First-principles data

rhombohedral CdAlBiSe (R3m, rhombohedral)
functional: PET-OMAD-S (machine-learned potential)
GH: 17.18 GPa
Hill Young's modulus EH: 45.66 GPa
elastic stiffness coefficient c11: 71.79 GPa
elastic stiffness coefficient c12: 33.84 GPa
elastic stiffness coefficient c13: 27.47 GPa
elastic stiffness coefficient c33: 78.09 GPa

Cs2CoClF5 (I4mm)
functional: PBEsol
remark: doubtful
GH: 6.93 GPa
Hill Young's modulus EH: 17.92 GPa
maximum zone-centre phonon frequency ω_max of the modelled cell: 601.8 cm⁻¹
Poisson's ratio νH in the Hill approximation: 0.293
longitudinal wave velocity of the polycrystalline aggregate: 2.418 km s⁻¹
shear sound speed (polycrystalline): 1.308 km s⁻¹

cubic Cu3BiS4 (P-43m, cubic)
functional: PET-OMAD-S (machine-learned potential)
GH: 12.00 GPa
Hill Young's modulus EH: 34.19 GPa
elastic stiffness coefficient c11: 88.46 GPa
elastic stiffness coefficient c12: 68.77 GPa
elastic stiffness coefficient c44: 13.70 GPa
Poisson's ratio νH in the Hill approximation: 0.424

monoclinic Y4PbGe7 (Cm, monoclinic)
functional: PBEsol
GH: 41.98 GPa
Hill Young's modulus EH: 105.9 GPa
maximum zone-centre phonon frequency ω_max of the modelled cell: 226.2 cm⁻¹
mixing energy relative to YGe2 and YPb2 in the Cmcm structure: 67.75 meV atom⁻¹
Poisson's ratio νH in the Hill approximation: 0.261
longitudinal wave velocity of the polycrystalline aggregate: 4.339 km s⁻¹

cubic GaTaO4 (F-43m, cubic)
functional: PBEsol
GH: 17.97 GPa
Hill Young's modulus EH: 50.71 GPa
elastic stiffness coefficient c11: 109.5 GPa
elastic stiffness coefficient c12: 86.92 GPa
elastic stiffness coefficient c44: 24.55 GPa

cubic K4Ba4As3P (P-43m, cubic)
functional: MACE-MPA-0 (machine-learned potential)
GH: 12.15 GPa
Hill Young's modulus EH: 31.06 GPa
maximum zone-centre phonon frequency ω_max of the modelled cell: 164.3 cm⁻¹
mixing energy relative to KBaP and KBaAs in the F-43m structure: 0.902 meV atom⁻¹
Poisson's ratio νH in the Hill approximation: 0.279
longitudinal wave velocity of the polycrystalline aggregate: 3.401 km s⁻¹

tetragonal CaMgCu (P4/nmm, tetragonal)
functional: MACE-MPA-0 (machine-learned potential)
GH: 15.93 GPa
Hill Young's modulus EH: 41.47 GPa
elastic stiffness coefficient c11: 45.34 GPa
elastic stiffness coefficient c12: 30.35 GPa
elastic stiffness coefficient c13: 28.16 GPa
elastic stiffness coefficient c33: 50.06 GPa

rhombohedral CaLa2ZrO6 (R3, rhombohedral)
functional: SevenNet-l3i5 (machine-learned potential)
GH: 49.95 GPa
Hill Young's modulus EH: 128.8 GPa
elastic stiffness coefficient c11: 211.1 GPa
elastic stiffness coefficient c12: 104.0 GPa
elastic stiffness coefficient c13: 58.86 GPa
elastic stiffness coefficient c33: 115.0 GPa

rhombohedral Sc2In2GaN5 (R-3m, rhombohedral)
functional: MACE-MPA-0 (machine-learned potential)
GH: 91.78 GPa
Hill Young's modulus EH: 235.1 GPa
elastic stiffness coefficient c11: 332.6 GPa
elastic stiffness coefficient c12: 129.8 GPa
elastic stiffness coefficient c13: 84.87 GPa
elastic stiffness coefficient c33: 346.9 GPa

rhombohedral Zn5S4Se (R3m, rhombohedral)
functional: Stillinger-Weber (force field)
GH: 27.11 GPa
Hill Young's modulus EH: 73.34 GPa
elastic stiffness coefficient c11: 118.4 GPa
elastic stiffness coefficient c12: 63.31 GPa
elastic stiffness coefficient c13: 63.45 GPa
elastic stiffness coefficient c33: 130.1 GPa

orthorhombic K2SrCdBiSb (I212121, orthorhombic)
functional: r2SCAN
GH: 10.82 GPa
Hill Young's modulus EH: 27.54 GPa
Poisson's ratio νH in the Hill approximation: 0.272
longitudinal wave velocity of the polycrystalline aggregate: 2.788 km s⁻¹
shear sound speed (polycrystalline): 1.560 km s⁻¹

KLi2F3 (Immm)
functional: SevenNet-l3i5 (machine-learned potential)
GH: 23.51 GPa
Hill Young's modulus EH: 59.80 GPa
Poisson's ratio νH in the Hill approximation: 0.272
longitudinal wave velocity of the polycrystalline aggregate: 5.497 km s⁻¹
shear sound speed (polycrystalline): 3.076 km s⁻¹
ΘD (elastic): 442.2 K